Within r²SCAN+SOC, a neutral Y vacancy (site 2 of 2) in Y2TeSe (R3m) (28-atom cell, from the pure elements) (remark: doubtful: it includes the strain energy of another functional's geometry) is found to have a formation energy of 1.57 eV. Within DFT-HSE06, the (100) surface plane of GaPt₂SrGe (P4/nmm, no. 129) (6.5 Å thick film) (remark: doubtful) is found to have a density of states within about 0.2 eV of the Fermi level of 0.292 states/eV per atom. Within DFT-PBEsol, a neutral Co vacancy (next to 3 Ga and 6 Hf) in Hf3Co2Ga4 (P3) (27-atom cell, from the pure elements) is found to have a formation energy of 1.94 eV. ZnLa₂Ca (Immm, no. 71) was studied in PET-OMAD-S (machine-learned potential), where its formation energy equals -0.18 eV/atom. Within DFT-HSE06, Nᵢ (q = 0) in InZn₄Ba₂Ge₃ (P4̄m2, no. 115) (30-atom cell, μi = μi(pure element)) (remark: doubtful: it includes the strain energy of another functional's geometry) is found to have a formation energy of 1.30 eV. Within PET-MAD-S 1.6 (machine-learned potential), a two-dimensional crystal of MoWTaSe₆ (Cm, no. 8) (1 ML) (remark: doubtful: it includes the strain energy of another functional's geometry) is found to have a formation energy of -0.76 eV/atom. Within DFT-HSE06, Cl(S) in FeSeS (P2₁/c, no. 14) (site fraction 1/8) is found to have a computed widest gap near the Fermi level of 0.901 eV and a computed gap between filled and empty levels of 0.000 eV. Within DFT-HSE06, Mo(Sb) (site 4 of 4) in Sb₄Te₃ (C2/m, no. 12) (site fraction 1/24) (remark: doubtful: it includes the strain energy of another functional's geometry) is found to have a substitution energy of 0.12 eV.